First-principles data

When interstitial W in B-Ta2O5 [C2/c] is calculated with DD-RSH-CAM (remark: a lower state may be missing; an unsure finite-size correction; this method missed its lab check on levels), the no-phonon line energy for hole trapping by the defect in charge state +5 is 3.09 eV, the lattice reorganization energy λ (h⁺ capture, initial q = +5) is 1.23 eV, the ⟨ħω⟩ (h⁺ capture, initial q = +5) is 82 meV, the lower limit of the Huang-Rhys parameter for hole capture at q = +5 is 15.0, the classical barrier ΔE_b for non-radiative hole capture in the +5 charge state is 0.70 eV and the peak photon energy emitted if hole capture by the +5 charge state is radiative is 1.86 eV.
When Pt at the B position in h-BN is calculated with DFT-HSE06, the no-phonon line energy for hole trapping by the defect in charge state -1 is 3.11 eV, the lattice reorganization energy λ (h⁺ capture, initial q = -1) is 0.49 eV, the ⟨ħω⟩ (h⁺ capture, initial q = -1) is 106 meV, the lower limit of the Huang-Rhys parameter for hole capture at q = -1 is 4.7, the classical barrier ΔE_b for non-radiative hole capture in the -1 charge state is 3.46 eV and the peak photon energy emitted if hole capture by the -1 charge state is radiative is 2.62 eV.
When Al at an interstitial site in cubic diamond (C) is calculated with DD-RSH-CAM (remark: a lower state may be missing; not converged with the cell's size; this method missed its lab check on levels), the ZPL (e⁻ capture at q = 0) is 2.97 eV, the relaxation energy for electron capture in charge state 0 is 0.37 eV, the mean phonon energy ħω for electron capture at q = 0 is 91 meV, the lower bound on the electron–phonon coupling strength (Huang–Rhys S) for electron capture at defect charge 0 is 4.0, the classical energy barrier to non-radiative electron capture by the defect in charge state 0 is 4.63 eV and the PL band maximum ħω_max for radiative capture of a CBM electron in charge state 0 is 2.61 eV.
We ran DFT-HSE06 on C at the N position in wurtzite GaN (remark: a charge may not be stable; not checked against measurements) and found that its ZPL (e⁻ capture at q = 0) is 2.42 eV, its relaxation energy for electron capture in charge state 0 is 0.56 eV, its mean phonon energy ħω for electron capture at q = 0 is 63 meV, its lower bound on the electron–phonon coupling strength (Huang–Rhys S) for electron capture at defect charge 0 is 9.0, its classical energy barrier to non-radiative electron capture by the defect in charge state 0 is 1.53 eV and its PL band maximum ħω_max for radiative capture of a CBM electron in charge state 0 is 1.86 eV.